Q: What does mBEEF give for LaRh2Zn2B in P4/mmm?
A: The density of states within about 0.2 eV of the Fermi level is 0.274 states/eV per atom.

Task: estimate the GGA-PBEsol result for VO2(R) ((110) plane strained biaxially by +0.75%).
Answer: density of states within about 0.2 eV of the Fermi level 0.507 states/eV per atom, spin polarisation near the Fermi level 87.81 %, largest spin moment on one atom 0.882 μB, energy relative to the unstrained cell 2.057 meV/atom and mean in-plane stress, positive in tension 4.451 GPa

Task: estimate the r²SCAN result for IrRu in Pm-3m.
Answer: density of states within about 0.2 eV of the Fermi level 1.133 states/eV per atom, mean Fermi velocity 5.723 10⁵ m/s, spin polarisation near the Fermi level -24.43 % and largest spin moment on one atom 1.426 μB

Q: What does DFT-LDA give for ordered Mo0.5W0.5N in P-6m2 (using the ZrWN2 cell parameters)?
A: The density of states within about 0.2 eV of the Fermi level is 0.789 states/eV per atom and the mean Fermi velocity is 4.110 10⁵ m/s.

Task: estimate the HSE result for In2AlBi3 in Cm (using the In2AlSb3 cell parameters).
Answer: density of states within about 0.2 eV of the Fermi level 0.328 states/eV per atom

Q: What does r²SCAN give for SnTi2O in Cmmm?
A: The density of states within about 0.2 eV of the Fermi level is 0.343 states/eV per atom and the mean Fermi velocity is 4.020 10⁵ m/s.

Q: What does HISS+SOC give for Pt4Si3Ge in Pm (-3% uniaxial strain along [001])?
A: The density of states within about 0.2 eV of the Fermi level is 0.180 states/eV per atom, the energy relative to the unstrained cell is 8.828 meV/atom and the uniaxial stress, positive in tension is -6.334 GPa.

Q: What does LDA+U give for DyTi2Co2 in I4/mmm (+1.5% strain applied along the [100] axis)?
A: The density of states within about 0.2 eV of the Fermi level is 0.845 states/eV per atom, the spin polarisation near the Fermi level is -6.74 % and the largest spin moment on one atom is 5.000 μB.

Q: What does optB86b-vdW give for WRu2Zn in P4/mmm?
A: The density of states within about 0.2 eV of the Fermi level is 0.540 states/eV per atom and the mean Fermi velocity is 3.757 10⁵ m/s.

Task: estimate the GGA-PBEsol result for Au2ZnGeTe4 in I-42m.
Answer: density of states within about 0.2 eV of the Fermi level 0.226 states/eV per atom, shear modulus (Hill average) 16.09 GPa, Young's modulus (Hill average) 43.91 GPa, elastic constant C11 67.57 GPa, elastic constant C12 45.79 GPa and elastic constant C13 48.57 GPa

Task: estimate the r²SCAN result for ZrNb2CN2 in Imm2.
Answer: density of states within about 0.2 eV of the Fermi level 0.315 states/eV per atom, Drude plasma energy (mean over directions) 6.604 eV and resistivity times mean free path, ρλ (mean over directions) 9.136 10⁻¹⁶ Ω m²

Q: What does mBEEF give for HfTaPtSe6 in P3m1?
A: The density of states within about 0.2 eV of the Fermi level is 0.275 states/eV per atom.

Q: What does HSE give for SrPd4In in F-43m?
A: The density of states within about 0.2 eV of the Fermi level is 0.346 states/eV per atom.

Q: What does r²SCAN give for tetragonal YC2 in I4/mmm (+2% biaxial strain in the (001) plane)?
A: The density of states within about 0.2 eV of the Fermi level is 0.250 states/eV per atom, the mean Fermi velocity is 9.480 10⁵ m/s, the energy relative to the unstrained cell is 8.640 meV/atom and the mean in-plane stress, positive in tension is 4.730 GPa.

Task: estimate the GGA-PBEsol result for LaNiGe in I4_1md (using the LaIrGe cell parameters).
Answer: density of states within about 0.2 eV of the Fermi level 0.816 states/eV per atom, Drude plasma energy (mean over directions) 2.563 eV, Drude plasma energy (in the basal plane) 2.764 eV, Drude plasma energy (along c) 2.105 eV, resistivity times mean free path, ρλ (mean over directions) 21.27 10⁻¹⁶ Ω m² and resistivity times mean free path, ρλ (in the basal plane) 17.57 10⁻¹⁶ Ω m²

Q: What does GGA-PBEsol give for BaCoNiP2 in I-4m2?
A: The density of states within about 0.2 eV of the Fermi level is 0.893 states/eV per atom, the spin polarisation near the Fermi level is -10.75 %, the shear modulus (Hill average) is 41.33 GPa, the Young's modulus (Hill average) is 107.0 GPa, the elastic constant C11 is 166.8 GPa and the elastic constant C12 is 26.66 GPa.

Q: What does GGA-PBEsol give for SrAuSn3 in I4mm?
A: The density of states within about 0.2 eV of the Fermi level is 0.299 states/eV per atom, the elastic constant C11 is 53.35 GPa, the elastic constant C12 is 68.03 GPa, the elastic constant C13 is 51.10 GPa, the elastic constant C33 is 77.04 GPa and the elastic constant C44 is 11.30 GPa.

Task: estimate the GGA-PBEsol result for NdPdGa6 in P4/mmm.
Answer: density of states within about 0.2 eV of the Fermi level 1.195 states/eV per atom, spin polarisation near the Fermi level 73.43 % and largest spin moment on one atom 3.147 μB

Task: estimate the vdW-DF-cx result for CoNiAgIr in Pmm2 (uniaxial [010] strain of +1%, laterally clamped).
Answer: density of states within about 0.2 eV of the Fermi level 1.421 states/eV per atom, mean Fermi velocity 1.991 10⁵ m/s, spin polarisation near the Fermi level -45.60 % and largest spin moment on one atom 1.649 μB

Task: estimate the vdW-DF-cx result for AgAl4 in I4/mmm (remark: doubtful).
Answer: density of states within about 0.2 eV of the Fermi level 0.333 states/eV per atom

Task: estimate the HSE12 result for Nb6IrAl in Pm-3.
Answer: density of states within about 0.2 eV of the Fermi level 0.603 states/eV per atom

Q: What does optB88-vdW give for Ag2Ni3As in R-3m?
A: The density of states within about 0.2 eV of the Fermi level is 0.694 states/eV per atom.

Task: estimate the AM05 result for PtPd in P-6m2.
Answer: density of states within about 0.2 eV of the Fermi level 2.007 states/eV per atom, mean Fermi velocity 2.796 10⁵ m/s and energy relative to the CuPt type structure 52.36 meV/atom

Q: What does r²SCAN give for SrMn2C2 in I4/mmm?
A: The density of states within about 0.2 eV of the Fermi level is 0.347 states/eV per atom, the spin polarisation near the Fermi level is -43.87 % and the largest spin moment on one atom is 2.023 μB.